DFT results

With PBEsol, we obtain for TiNb5 in C2/m a bulk modulus of 169 GPa.
With PET-OMat-S (machine-learned potential), we obtain for Cs4PI in R-3m a bulk modulus of 6 GPa.
Calculations on tantalum vanadium carbide (Ta₂V₄C₃) in P3m1 with SevenNet-0 (machine-learned potential) yield a bulk modulus of 177 GPa.
Calculations on magnesium vanadium sulfide (MgV₂S₄) in C2/m with PBEsol yield a bulk modulus of 89 GPa.
With HSE06+D3(BJ), we obtain for ScSiTe₃ in P-31m a bulk modulus of 34 GPa.
Calculations on Y₂Si₂O₇ in Fd-3m with MACE-MPA-0 (machine-learned potential) yield a bulk modulus of 224 GPa. When Y2Si2O7 (γ, P21/c) is measured, the bulk modulus is 112 GPa (ceramic).
With PBEsol, we obtain for Au3NbTe4 in P-43m a bulk modulus of 31 GPa.
With MACE-MPA-0 (machine-learned potential), we obtain for yttrium scandium indium oxide (Y₂ScInO) in P4/mmm a bulk modulus of 77 GPa.
With PBEsol, we obtain for sodium aluminum selenide (NaAlSe₂) in P-3m1 a bulk modulus of 51 GPa.
With PBEsol, we obtain for TaNb2Mo3Al2 in C2 a bulk modulus of 206 GPa.
With PET-OMAD-S (machine-learned potential), we obtain for Ga₄B₃P₇ in R3m a bulk modulus of 104 GPa.
With PBEsol, we obtain for Ca₃Ag₂Cu intermetallic in Cmmm a bulk modulus of 43 GPa.
Calculations on scandium indium sulfide (Sc₂In₂S) in R-3m with PET-MAD-S 1.6 (machine-learned potential) yield a bulk modulus of 64 GPa.
With r2SCAN, we obtain for VAg₂ intermetallic in Cmcm (remark: not the ground state; doubtful) a bulk modulus of 93 GPa.
Calculations on lutetium ruthenium boride (LuRu₂B₂) in I4/mmm with SevenNet-l3i5 (machine-learned potential) (remark: doubtful: this method may have relaxed the cell to another structure than the given one) yield a bulk modulus of 194 GPa.
Calculations on Cu2InGaO4 in C2/m with PET-OMAD-S (machine-learned potential) yield a bulk modulus of 143 GPa.